DFT results

compound	space group	system	functional	remark	result	measured
tetragonal NiTa	P4/mmm	-	HSE	without LO-TO splitting	highest optical phonon frequency at Γ 218 cm-1	-
orthorhombic AsBiHf4Sb2Ti4	Amm2	-	PET-OMAD-S (machine-learned potential)	-	volume per atom 19.3 A^3/atom	-
Zn4SSeTe2	Cm	-	r2SCAN+D3(BJ)-ATM	-	volume per atom 24.5 A^3/atom	-
GaAl3P2Bi2	R3m	-0.75% biaxial strain in the (0001) plane	SG4	-	volume per atom 25.1 A^3/atom	-
Zr6Cr3IrPt2	Cmmm	-	HSE	doubtful	volume per atom 18.3 A^3/atom	-
GaAl3N4	R-3m	+1.5% uniaxial strain along [1-100]	r²SCAN	-	volume per atom 8.6 A^3/atom	-
tetragonal C3Si2	I-4m2	at p = 5 GPa	PET-OMat-S (machine-learned potential)	-	lattice thermal conductivity at 300 K, averaged over x, y and z 83.15 W/m·K; κL (⊥ c, 300 K) 91.00 W/m·K; Tr(κL)/3 at 300 K with zero isotopic mass variance 88.36 W/m·K	-
monoclinic CoIr2V3	C2/m	-	AM05	-	D(E) averaged from about 0.4 eV below to about 0.4 eV above EF 1.133 states/eV per atom	-
tetragonal HfNV2	P4/nmm	in the HfTa2N lattice	PET-OMat-S (machine-learned potential)	without LO-TO splitting	highest optical phonon frequency at Γ 416 cm-1	-
orthorhombic Ag2CaGeS4	I222	uniaxial [100] strain of -0.75%	AM05	-	strain energy 0.186 meV atom⁻¹; axial stress under uniaxial loading (tensile positive) -0.382 GPa	-
tetragonal GeS5Sr4	I4/mmm	-	GGA-PBEsol	-	elastic tensor component C13 18.59 GPa; elastic tensor component C33 127.8 GPa; elastic tensor component C44 23.18 GPa; νH 0.245; longitudinal sound velocity vl (polycrystalline) 5.140 km/s; transverse elastic wave velocity in the polycrystal 2.987 km/s	-
Ga2Al2As3Bi	Fmm2	-	r²SCAN	doubtful	conduction-band effective mass 0.06 m_e	-
tetragonal NbRu6Si4W	I4/mmm	-	PET-OMAD-S (machine-learned potential)	-	volume per atom 13.1 A^3/atom	-
tetragonal Nb2Ta	P4/mmm	-	SevenNet-0 (machine-learned potential)	-	volume per atom 18.3 A^3/atom	-
tetragonal Al6RuTi	P4/mmm	-	GGA-PBEsol	-	bulk modulus K 130 GPa	-
cubic NbTiVW	F-43m	-0.75% (001) biaxial strain	r²SCAN	-	D(E) averaged from about 0.2 eV below to about 0.2 eV above EF 1.592 states/eV per atom; mean Fermi speed 3.881 10⁵ m/s; strain energy 1.340 meV atom⁻¹; avg. in-plane stress (+ = tension) -1.892 GPa	-
BaPdO3	P63mc	-	GGA-PBEsol	-	density 6.555 g/cc; nearest-neighbor distance averaged over all atoms 2.146 Å; unit-cell parameter a 5.651 Å; cell parameter along the c axis 5.345 Å; average distance d_avg from Pd to the 6 nearest atoms 2.008 Å	-
Cd2Si2P3Sb	C2	-	SevenNet-l3i5 (machine-learned potential)	-	formation enthalpy -0.13 eV atom⁻¹	-
MgCd2S2Te	P3m1	at 6 GPa	r²SCAN	-	volume per atom 25.1 A^3/atom	-
cubic Ir4MgY	F-43m	-	PBEsol+SOC	-	D(E) averaged from about 0.2 eV below to about 0.2 eV above EF 0.942 states/eV per atom	-
MgCaO2	Pmmn	on the lattice of MgCdO2	HSE	-	calculated smallest valence-to-conduction band gap at the same k-point 6.040 eV	-
orthorhombic Co2SnZr2	Cmmm	-	SOGGA	-	volume per atom 16.9 A^3/atom	-
tetragonal AlBe2CuTe4	I-42m	at p = 3 GPa	r²SCAN	-	lowest Γ-point phonon frequency excluding acoustic modes (imaginary reported as negative) 77.81 cm-1; average high-frequency dielectric constant 7.710; directionally averaged long-wavelength refractive index 2.777	-
rhombohedral S7SeSn3Zr	R3m	-	HSE	-	calculated smallest valence-to-conduction band gap at the same k-point 1.541 eV	-
hexagonal N5TiW4	P-6m2	-	MACE-MPA-0 (machine-learned potential)	-	elastic tensor component C44 126.0 GPa; νH 0.321; longitudinal sound velocity vl (polycrystalline) 6.711 km/s; transverse elastic wave velocity in the polycrystal 3.445 km/s; Debye temperature (elastic) 536.2 K	-
tetragonal AlTi2W	P42/mmc	-	GGA-PBEsol	-	volume per atom 15.6 A^3/atom	-
rhombohedral Pt3SiY2	R-3m	in the Y2Rh3Si lattice	HSE	-	D(E) averaged from about 0.2 eV below to about 0.2 eV above EF 0.333 states/eV per atom	-
NaLi4NBr2	R-3m	-	r²SCAN	-	unit-cell parameter a 3.821 Å; cell parameter along the c axis 31.36 Å; density 2.822 g/cc; nearest-neighbor distance averaged over all atoms 2.287 Å	-
hexagonal Al3CuSi2Zr3	P-62m	-	HSE	doubtful: the average over energy may be far from the value at the Fermi level itself, and can even change the other way	D(E) averaged from about 0.2 eV below to about 0.2 eV above EF 0.240 states/eV per atom	-
Mg2SiO4	Fd-3m	+3% biaxial strain in the (110) plane	r2SCAN+D4	-	total (electronic + ionic) dielectric constant 8.4	unstrained Mg2SiO4 (forsterite, orthorhombic, Pnma): static permittivity 6.2
orthorhombic BaMgP2Sr	Cmc21	-	PBE0	-	calculated E_gap 2.36 eV	-
cubic AuGaSn	F-43m	-	GGA-PBEsol	without LO-TO splitting	highest optical phonon frequency at Γ 134 cm-1	-